Calculated properties

Compound & Space group & Case & Functional & Remark & Maximum first-shell bond length around chromium [angstrom] & Average strain perpendicular to the loading direction [%] \\
\hline
Cr$_2$IrO$_8$Sb & Cmmm & +1.5% axial strain in the [001] direction & r²SCAN & doubtful & 1.993 & -0.453 \\